Computed values

According to r2SCAN+rVV10//rev-vdW-DF2, the reaction (CH3)3CN* → CH3C(CH2)(CH3)N* + H* on Si-terminated tetragonal MoSi2(112) precovered with 16.9 Si per nm² (1.24 nm² cell) (remark: the same calculation in rev-vdW-DF2 missed its lab check on clean surfaces' barriers; the surface itself rearranges; the layer rearranges into a lower form than its reference; the layer has a lower arrangement that the search missed; counts from the reactant's rearranged layer) has a forward barrier E_a,fwd, referenced to the adsorbed reactant of 2.16 eV and an activation barrier for the back reaction starting from separately adsorbed products of 2.92 eV.
At the PBE0-D3(BJ) on r2SCAN+rVV10 geometries level, the reaction Zr-O + HCl → Zr-Cl + H-O of one molecule with one Zr-O bond in glassy ZrO2 (lowest found in a search over such bonds) (remark: the same calculation in r2SCAN+rVV10 missed its lab check on reaction energies; a learned potential made the glass; the search is unsure in glasses with a metal; includes a lasting rearrangement of the glass) shows a reaction energy relative to the gas-phase molecule and the pristine glass (negative = exothermic) of -0.58 eV.
According to r²SCAN, cleavage along a (111) plane doped with Ni at Al sites in cubic aluminum (Al) (Fm-3m, No. 225) (3.63 Ni per nm² or 1 per 4 primitive cells of the plane, neutral cell, cut between atomic planes 2.30 Å apart, with Ni on the relaxed surface after cleaving) has a Bader charge on Ni of -1.47 e, a shortest Ni-Al interatomic distance of 2.475 Å and a Ni height above the topmost host atom of -0.37 Å.
At the scalar-relativistic MP2 level, an isolated pair of neutral Mg and I atoms (lowest electronic state found, relative to the separate atoms) (remark: not checked against measurements) shows an interaction potential at an internuclear distance of 1.1 Å of 74.63 eV, an interaction potential at an internuclear distance of 1.2 Å of 51.38 eV, an interaction potential at an internuclear distance of 1.3 Å of 35.93 eV, an interaction potential at an internuclear distance of 1.4 Å of 25.09 eV, an interaction potential at an internuclear distance of 1.5 Å of 17.19 eV and an interaction potential at an internuclear distance of 1.6 Å of 11.35 eV.
At the scalar-relativistic PBE0 level, an isolated pair of neutral In atoms (lowest electronic state found, head-on collision, by centre-of-mass energy) (remark: not checked against measurements) shows a r_min at 1 eV of 2.151 Å, a r_min at 3 eV of 2.005 Å, a r_min at 10 eV of 1.767 Å, a r_min at 30 eV of 1.514 Å, a r_min at 100 eV of 1.236 Å and a r_min at 300 eV of 0.980 Å.
At the HSE level, the N–vacancy complex (N(C)–v(Si)) in 4H-silicon carbide (4H polytype, charge -2, spin 1/2, on the hexagonal site of C and the quasi-cubic site of Si, about C1 symmetry, nucleus: C with 3 Si at 1.83 to 1.84 Å, with the most spin) shows an A_iso(¹³C) of 119 MHz, a ¹³C anisotropic hyperfine parameter b (A∥ = a + 2b) of 59.7 MHz, an atomic spin population (Voronoi partitioning) of 0.692 electrons, a net s-electron spin within the atom's projector augmented-wave sphere of 0.028 electrons and a l = 1 component of the spin population in the atom's PAW sphere of 0.339 electrons.
According to HSE, Si-site Cd in zincblende SiGe (an ordered alloy, net spin 2 μB at charge 0 and 1 μB at charge -1) (remark: the spin is unsure) has a mass-weighted lattice relaxation ΔQ between the 0 and -1 charge states of 1.86 amu^½ Å and a ΔR_max between charge states 0 and -1 of 0.08 Å.
According to r2SCAN + transition-state theory, H_O in low-density a-InGaZnO4 (5.53 g/cm³) (mean over sites) (remark: a learned potential made the glass; not checked against measurements) has a log10 hopping rate [s⁻¹], easiest (lowest-E_a) H hop among metals, charge +1, 100 °C of -4.9, a log10 hopping rate [s⁻¹], easiest (lowest-E_a) H hop among metals, charge +1, 250 °C of 0.4 and a log10 hopping rate [s⁻¹], easiest (lowest-E_a) H hop among metals, charge +1, 400 °C of 3.3.
According to LDA, a bilayer of α-In2Se3-type Ga2S3 (fourfold side down) on α-In2Se3-type Ga2S3 (fourfold side up) sliding from AcBbA BcCaB to AcBbA CaAbC stacking (sites lettered from the bottom, anions in capitals) (remark: not checked against measurements) has a cell parameter a (kept at the isolated-layer value) of 3.554 Å, a change in the electrostatic potential offset (upper vacuum plateau minus lower) of 31.3 mV, a reversible 2D polarisation P_⊥ (half the absolute change in perpendicular dipole moment per unit area) of 0.138 pC/m, a τ_max for interlayer sliding of 311 MPa, a single-layer 2D elastic constant C11 of 113.6 N/m and a single-layer 2D elastic constant C12 of 42.7 N/m.
According to r2SCAN on r2SCAN+rVV10 geometries, a C atom (bonded to 3 H and N; one of 6 alike) of intact adsorbed HfCp(NMe2)3 on amorphous HfO2 surface at a coverage of 6.7 OH per nm² (coverage 0.84 per nm²) (remark: one small patch, and a learned potential made the glass; at best metastable, as a reacted form is lower; a bond of the surface opens) has a ground-state Bader charge of C of 0.41 e, a C Bader charge (core-hole state, incl. hole charge) of -0.76 e, a number of electrons gained by the adsorbate on core-hole formation from Bader analysis, which overestimates the charge transfer of 0.12 and a spread of initial-state C 1s binding-energy shifts over like sites (maximum minus minimum) of 0.52 eV.
According to RPBE//r2SCAN+rVV10, the reaction SiMe2(tBu)(NMe2) → SiMe2(tBu)* + NMe2* (SiMe2(tBu)(NMe2) = (tert-butyl)(dimethylamino)dimethylsilane) on pristine Ru(0001) (1.01 nm² cell) (remark: r2SCAN+rVV10 missed its lab check on barriers; a lower path may exist; crowded by its periodic images) has an activation energy from the adsorbed state of 1.85 eV and a ΔE‡ relative to the separated reactants of 2.81 eV.
According to r2SCAN with semicore states, a Zn atom (bonded to 4 O at 1.94 to 2.04 Å) in amorphous Ga-Zn-O with Ga:Zn = 1:5 (defect-free, quenched sample 1) (remark: such values missed their lab check; a learned potential made the glass) has a zinc-67 quadrupolar coupling C_Q of 13.5 MHz.
According to r2SCAN-D4//ωB97X-D3(BJ), the electron-attachment-induced fragmentation of vapor-phase WH6 into WH5⁻ and neutral H (remark: not checked against measurements) has a minimum energy thermochemically required for the reaction at 0 K of 1.42 eV.
At the rev-vdW-DF2//r2SCAN+rVV10 level, a full inhibitor layer of 3-hexyne (bound by hexyne → C6H9* + H*) on bare C54 TiSi2(001) surface (1.57 nm² cell, 2.6 molecules per nm²) (remark: r2SCAN+rVV10 missed its lab check on layers' densities and losses; the slab has a lower form) shows an average reaction energy per molecule of -2.25 eV and a ΔE_rxn for re-adsorbing the most weakly bound molecule of -2.41 eV.
According to PBEsol on HSE06 geometries, the vacancy–H complex (v(Si)–H(i)) in α-quartz silicon dioxide (charge +1, spin 1, about C1 symmetry) (remark: such values missed their lab check; not corrected for spin contamination; values under 150 MHz may be the supercell's) has a ZFS parameter D (spin-spin only) of 53704 MHz and an absolute value of the rhombic ZFS parameter E (spin-spin part) of 46 MHz.
At the r²SCAN level, an O atom (bonded to 2 In, 1 Ga and 1 Zn; 3.31 Å from the defect) at interstitial H (charge -1; as a hydroxyl; nearest metals Zn at 2.2 Å, Ga at 2.5 Å, Ga at 2.7 Å, In at 2.8 Å and Ga at 3.0 Å) in amorphous phase of In-Ga-Zn-O with 1:3:2 cation stoichiometry (remark: not checked against measurements; a learned potential made the glass; it may ionize in a larger cell; metals trap two of the electrons, and in HSE06 such forms are almost never as stable as charge +1; includes a lasting rearrangement of the glass; without the cell's charged background, about 0.2 eV higher per unit of positive charge; with the core hole its sign may differ) shows an O 1s binding energy shift without final-state effects, relative to the O average in the defect-free film of -0.02 eV and an initial-state contribution to the O 1s binding energy shift, referenced to the same atom with no defect present of 0.09 eV.
At the r2SCAN + SOC + Boltzmann transport with a constant relaxation time level, Ni2NbSn (Fm-3m) (r2SCAN structure) (remark: the same calculation in r2SCAN missed its lab check on Hall coefficients for a constant mean free path; the lattice has imaginary phonons at 295 K in one or more functionals) shows a 295 K ordinary Hall coeff. (low field, − for electrons, + for holes) of -2.86 ×10⁻¹⁰ m³/C.
According to ωB97M-V//ωB97X-D3(BJ), electron attachment to an isolated ReO3(OH) molecule with dissociation into neutral ReO3 and the OH⁻ anion (remark: not checked against measurements) has a minimum energy thermochemically required for the reaction at 0 K of 2.80 eV.
At the harmonic transition-state theory on r2SCAN+rVV10//rev-vdW-DF2 level, splitting of Al(C2H5)3Cl* into Al(C2H5)2Cl* + C2H5* on the mixed aluminum/iridium-terminated IrAl(110) surface (remark: the same calculation in rev-vdW-DF2 missed its lab check on barriers; a bond is so stretched that an adsorbate may be little more than its pieces; the barrier may be far too high, as the path may not begin at the reactant's lowest pose; the path may not begin at the reactant's pose; no saddle was found on the path) shows a decadic logarithm of the forward rate coefficient in s⁻¹ at 200 °C of 8.7, a decadic logarithm of the forward rate coefficient in s⁻¹ at 300 °C of 9.6 and a decadic logarithm of the forward rate coefficient in s⁻¹ at 400 °C of 10.3.
According to r2SCAN+rVV10, the reaction Si-H + HCl → Si-Cl + H2 of one molecule with one Si-H bond in amorphous Si36N22C28H54 (SiCN:H, [H] = 39 at.%) (at one 1.49 Å bond picked for a low transition state, with the attacked Si bonded to 1 H, 1 N and 2 C, and the leaving H to 1 Si, with the molecule beside it, before it reacts) (remark: the glass is a bond-switching model) has a Bader charge on the attacked Si atom of 2.84 e, an atoms-in-molecules (AIM) net charge of the leaving hydrogen of -0.67 e, a QTAIM charge of the molecule's Cl atom of -0.38 e and a QTAIM charge of the transferred H atom of 0.33 e.
According to harmonic transition-state theory on optB88-vdW//rev-vdW-DF2, the surface reaction SiFI* → SiI* + F* on the Si-terminated PtSi(011) surface (axes b < a < c) (remark: the same calculation in rev-vdW-DF2 missed its lab check on barriers) has a decadic logarithm of the forward rate coefficient in s⁻¹ at 200 °C of 5.7, a decadic logarithm of the forward rate coefficient in s⁻¹ at 300 °C of 6.8, a decadic logarithm of the forward rate coefficient in s⁻¹ at 400 °C of 7.6 and a log10 of the reverse reaction rate per site in s⁻¹ at unit coverages and 300 °C of 3.1.
At the RPBE on r2SCAN geometries level, Al diffusion via vacancies in hexagonal pentatitanium trisilicide (Ti5Si3) (P6_3/mcm, No. 193) (on Ti's site, paired with a vacancy of Ti) (remark: not checked against measurements; activation energies built on it missed their lab check) shows a migration barrier E_m (∥ [001]) of 2.46 eV, an upper bound on the migration barrier for three-dimensional diffusion of 2.73 eV and a highest transition-state energy among the impurity hops, referenced to the ground-state impurity–vacancy complex of 1.75 eV.
According to PBE0-D3(BJ), the gas-phase reaction Nb(NtBu)(OtBu)3 → Nb(NtBu)(OtBu)2 + OtBu (remark: not checked against measurements) has a bond dissociation enthalpy at 298 K of 444.3 kJ mol⁻¹ and a reaction entropy at a temperature of 298 K and a pressure of 1 bar of 225 J/(mol K).
According to ωB97M-V//ωB97X-D3(BJ), the gas-phase dissociative ionization e⁻ + ZnMe(NSi2H6) → Zn(NSi2H6) + CH3⁺ + 2 e⁻ (remark: not checked against measurements) has a minimum energy thermochemically required for the reaction at 0 K of 13.02 eV.